First-principles data

[HSE06] tetragonal Be4 Hg1 S5 in I4̄: calculated energy band gap = 4.26 eV